First-principles data

reaction Rh(EtCp)(chd)* + O* → Rh(cyclo[CH2CHCHCHCHCH])(EtCp)* + OH* on Rh(211) precovered with 7.9 O per nm², 1.78 nm² cell, chd: 1,3-cyclohexadiene by RPBE//rev-vdW-DF2 (remark: the layer rearranges into a higher form than its reference, and a lower one may exist; an adsorbate's ring lies on the surface, and has nearly left its metal; the surface itself rearranges; the barrier may be too low, as DFT didn't follow the whole path) → barrier height from the separately adsorbed reactants 0.61 eV
the reaction CH2CHCH2* + O* → CH2CHCH* + OH* on Ir(100) by RPBE//rev-vdW-DF2 → barrier height from the separately adsorbed reactants 0.98 eV
reaction TiCpCl3* + SiCl3* → TiCpCl2* + SiCl4* on Si/Ti-terminated C54-TiSi2(131) (axes a < b < c) by RPBE//rev-vdW-DF2 (remark: only an estimate, as no saddle converged) → barrier height from the separately adsorbed reactants 0.79 eV
Langmuir–Hinshelwood step Ni(tmeda)Cl2* + Si* → Ni(tmeda)Cl* + SiCl* on Ni(111), tmeda: tetramethylethylenediamine by optB88-vdW//rev-vdW-DF2 (remark: the same calculation in rev-vdW-DF2 missed its lab check; the path may rise further; only an estimate, as no saddle converged; the top lies below the separated reactants or products) → barrier height from the separately adsorbed reactants -0.09 eV
the reaction MoF6* + Si* → MoF5* + SiF* on Mo/Si-terminated tetragonal MoSi2(110) by r2SCAN+rVV10//rev-vdW-DF2 (remark: the same calculation in rev-vdW-DF2 missed its lab check; a lower path, on which other bonds change too, may exist; the barrier may be too low, as DFT didn't follow the whole path) → barrier height from the separately adsorbed reactants 0.93 eV
the reaction MoO2Cl2* + Al* → MoO2Cl* + AlCl* on Mo(321) precovered with 5.4 Al per nm², 1.11 nm² cell by optB88-vdW//rev-vdW-DF2 (remark: the same calculation in rev-vdW-DF2 missed its lab check on clean surfaces' barriers; it may split as it lands) → barrier height from the separately adsorbed reactants 0.39 eV
reaction Ru(CH3)Cp(CO)2* + O* → Ru(CH3)Cp(CO)* + CO2* on Ru(0001) precovered with 10.1 O per nm², slab area 1.59 × 10⁻¹⁴ cm² per cell by RPBE//rev-vdW-DF2 (remark: the barrier may be too high, as the path starts above the reactants' lowest state; the barrier may be too low, as DFT didn't follow the whole path; DFT didn't follow the whole path) → barrier height from the separately adsorbed reactants 0.85 eV
HfSi(210) surface step from SiH4* + Cl* to SiH3* + HCl* (reaction on the Si-terminated slab, bulk cell b < c < a) by optB88-vdW//rev-vdW-DF2 (remark: the same calculation in rev-vdW-DF2 missed its lab check; the path's real top is probably higher; only an estimate, as no saddle converged; a reactant or product has no intact minimum) → barrier height from the separately adsorbed reactants 2.04 eV
Pt(111) surface reaction Cp + O → cyclo[CCHCHCHCH] + OH (all species adsorbed) by r2SCAN+rVV10//rev-vdW-DF2 (remark: the same calculation in rev-vdW-DF2 missed its lab check) → barrier height from the separately adsorbed reactants 1.81 eV
reaction Zr(C2H5)Cl3* + H* → ZrCl3* + C2H6* on Al-terminated D023-ZrAl3(110) by rev-vdW-DF2 (remark: this method missed its lab check; the saddle is only one stage's, and another may be higher; DFT didn't follow the whole path) → barrier height from the separately adsorbed reactants 0.81 eV